Task: estimate the r²SCAN result for the (101) face of CuBe2GaSe4 (I-42m, tetragonal) (half a layer of Cu termination above Se).
Answer: surface energy σ 0.59 J/m²

Task: estimate the r²SCAN result for the (112) face of Fe6AlGe (P4/mmm, tetragonal) (Fe6AlGe termination above Fe6AlGe).
Answer: surface energy σ 1.98 J/m²

Q: What does r²SCAN give for the (011) face of Sr3Si4P6 (P2_1/m, monoclinic) (Sr termination above Sr and SiP2)?
A: The surface energy σ is 0.60 J/m².

Task: estimate the r²SCAN result for the (110) face of Cd2OSe (I-42d, tetragonal) (Cd termination above OSe).
Answer: surface energy σ 0.55 J/m²

Task: estimate the r²SCAN result for the (010) surface of VRh2Zn (Pmmm) (ending in half a plane of Rh over Zn).
Answer: surface energy σ 2.47 J/m²

Q: What does r²SCAN give for the (010) surface of Sc2W3O12 (Pbcn) (ending in 4 O over W and 2 W)?
A: The surface energy σ is 0.65 J/m².

Task: estimate the r²SCAN result for the (111) face of CrB-type tungsten monoboride (B termination above W).
Answer: surface energy σ 2.32 J/m²

Q: What does r²SCAN give for the (10-12) surface of BaZrV2O8 (P-3m1) (ending in O over O)?
A: The surface energy σ is 0.53 J/m².

Task: estimate the r²SCAN result for the (001) face of NbPd2 (Immm, orthorhombic) (Pd termination above Nb).
Answer: surface energy σ 2.13 J/m²

Task: estimate the r²SCAN result for the (110) face of CsNbB2O6 (Pmn2_1, orthorhombic) (B termination above 2 O).
Answer: surface energy σ 0.71 J/m²

Task: estimate the r²SCAN result for the (10-10) surface of TbZnSn (P63/mmc) (ending in 0.5 Tb (out of 2 Tb) over Zn (out of ZnSn), Sn (out of ZnSn), 1.5 Tb (out of 2 Tb) and ZnSn).
Answer: surface energy σ 1.43 J/m²

Q: What does r²SCAN give for the (01-12) face of Sr4IrO6 (R-3c, rhombohedral) (half a layer of Sr termination above O) (remark: The ionisation energy lies outside the usual range, so it may be wrong)?
A: The surface energy σ is 1.27 J/m².